DFT results

The reaction P=O + H2O → P(OH)-OH of one molecule with one P=O bond in borophosphosilicate glass with three B and two P to 14 Si (modelled as Si28B6P4O75) (at one 1.45 Å bond picked as typical, with the attacked P bonded to O at 1.45, O at 1.57, O at 1.57 and O at 1.58 Å, and the double bond's O to P at 1.45 Å, the 2nd of 2 such) was studied in r2SCAN+rVV10 (remark: not checked against measurements; the glass is a bond-switching model), where its energy of the pre-reaction complex relative to the gas-phase molecule and the bare glass equals -0.81 eV.
The reaction Si-O + HF → Si-F + H-O of one molecule with one Si-O bond in SiO$_{2}$ in the amorphous state (at one Si–O–Si linkage of 157°, 1.65 Å breaking bond selected for a low-energy final state, target Si bonded to 4 O, leaving O to 2 Si) was studied in r2SCAN+rVV10 (remark: not checked against measurements; a learned potential made the glass), where its energy of the pre-reaction complex relative to the gas-phase molecule and the bare glass equals -0.29 eV.
The reaction Si-CH3 + HF → Si-F + CH4 of one molecule with one Si-CH3 bond in porous organosilicate glass (SiCOH) with two methyl groups to three Si (modelled as Si27C18O45H54) (at one 1.84 Å bond picked for a low transition state, with the attacked Si bonded to O at 1.62, O at 1.62, O at 1.63 and C at 1.84 Å, and the leaving C to H at 1.09, H at 1.10, H at 1.10 and Si at 1.84 Å at angles of 110°, 111° and 111° to the bond) was studied in r2SCAN on r2SCAN+rVV10 geometries (remark: not checked against measurements; the glass is a bond-switching model), where its energy of the pre-reaction complex relative to the gas-phase molecule and the bare glass equals -0.36 eV.
Within PBE0-D3(BJ) on r2SCAN+rVV10 geometries, the reaction Al-O + H2O → Al-OH + H-O of one molecule with one Al-O bond in MgAl$_{2}$O$_{4}$ in the amorphous state (attack on Al bonded to 4 O, cleaving one typical 1.78 Å bond to O that links 3 Al, at 112° and 117° to that bond) (remark: not checked against measurements; a learned potential made the glass; other bonds change too; the search is unsure in glasses with a metal) is found to have an energy of the pre-reaction complex relative to the gas-phase molecule and the bare glass of 0.11 eV.
The reaction B-N + NH3 → B-NH2 + H-N of one molecule with one B-N bond in sp²-bonded a-BN (attack on B bonded to 3 N, cleaving one typical 1.47 Å bond to N that links 3 B, at 110° and 122° to that bond) was studied in PBE0-D3(BJ) on r2SCAN+rVV10 geometries (remark: not checked against measurements; the glass is a bond-switching model; other bonds change too), where its energy of the pre-reaction complex relative to the gas-phase molecule and the bare glass equals -0.87 eV.
The reaction Si-C + NH3 → Si-NH2 + H-C of one molecule with one Si-C bond in H-free amorphous silicon oxycarbide with 9 at.% C (Si$_{42}$C$_{10}$O$_{64}$ model) (at a 1.89 Å scissile bond chosen as representative, where the attacked silicon has 2 O and 2 C ligands and the leaving carbon binds 4 Si, its other bonds at 84°, 103° and 112° to this one) was studied in PBE0-D3(BJ) on r2SCAN+rVV10 geometries (remark: not checked against measurements; the glass is a bond-switching model; other bonds change too), where its energy of the pre-reaction complex relative to the gas-phase molecule and the bare glass equals 0.47 eV.
Within PBE0-D3(BJ) on r2SCAN+rVV10 geometries, the reaction Si-H + HF → Si-F + H2 of one molecule with one Si-H bond in a-Si:H with 10 at.% H (H$_{12}$Si$_{108}$ model) (at one 1.49 Å bond picked as typical, with the attacked Si bonded to 2 H and 2 Si, and the leaving H to 1 Si) (remark: not checked against measurements; a learned potential made the glass; some cells of the glass have a lower form) is found to have an energy of the pre-reaction complex relative to the gas-phase molecule and the bare glass of 0.34 eV.
The reaction Si-C + NH3 → Si-NH2 + H-C of one molecule with one Si-C bond in amorphous SiOCN network in which 11% of the atoms are hydrogen (simulation cell Si$_{40}$O$_{40}$N$_{18}$C$_{10}$H$_{14}$) (at one 1.98 Å bond picked for a low transition state and for a low product, with the attacked Si bonded to 2 O, 1 N and 1 C, and the leaving C to 2 H and 2 Si at angles of 97°, 109° and 140° to the bond) was studied in PBE0-D3(BJ) on r2SCAN+rVV10 geometries (remark: not checked against measurements; the glass is a bond-switching model; other bonds change too), where its energy of the pre-reaction complex relative to the gas-phase molecule and the bare glass equals -0.42 eV.
Within r2SCAN on r2SCAN+rVV10 geometries, the reaction Si-O + H2 → Si-H + H-O of one molecule with one Si-O bond in amorphous Si$_{36}$O$_{75}$H$_{6}$ cell representing SiO$_{2}$ with one OH per six silicon atoms (at one Si–O–Si linkage of 125°, 1.63 Å breaking bond selected for a low-energy final state, target Si bonded to 4 O, leaving O to 2 Si) (remark: not checked against measurements; the glass is a bond-switching model) is found to have an energy of the pre-reaction complex relative to the gas-phase molecule and the bare glass of 0.29 eV.
Within PBE0-D3(BJ) on r2SCAN+rVV10 geometries, the reaction P-O + HF → P-F + H-O of one molecule with one P-O bond in phosphosilicate glass with one P to eight Si (modelled as Si32P4O74) (at one 1.55 Å bond picked as typical, with the attacked P bonded to 4 O, and the leaving O to 1 P and 1 Si at an angle of 147° to the bond) (remark: not checked against measurements; the glass is a bond-switching model) is found to have an energy of the pre-reaction complex relative to the gas-phase molecule and the bare glass of -0.47 eV.
The reaction Si-CH3 + HCl → Si-Cl + CH4 of one molecule with one Si-CH3 bond in carbon-doped oxide (SiCOH) with one CH3 for every three Si (amorphous Si$_{30}$C$_{10}$O$_{55}$H$_{30}$ model) (attack on Si bonded to 3 O and 1 C, cleaving one typical 1.83 Å bond to C that carries 3 H and 1 Si, at 110°, 110° and 112° to that bond) was studied in rev-vdW-DF2 on r2SCAN+rVV10 geometries (remark: not checked against measurements; the glass is a bond-switching model), where its energy of the pre-reaction complex relative to the gas-phase molecule and the bare glass equals -0.05 eV.
Within PBE0-D3(BJ) on r2SCAN+rVV10 geometries, the reaction Hf-O + H2 → Hf-H + H-O of one molecule with one Hf-O bond in HfSiO$_{4}$ in the amorphous state (single site chosen for a low-energy TS and product: bond length 1.94 Å, Hf under attack bound to 7 O, departing O bound to 2 Hf with a bond angle of 122°) (remark: not checked against measurements; a learned potential made the glass; other bonds change too; the search is unsure in glasses with a metal) is found to have an energy of the pre-reaction complex relative to the gas-phase molecule and the bare glass of 0.34 eV.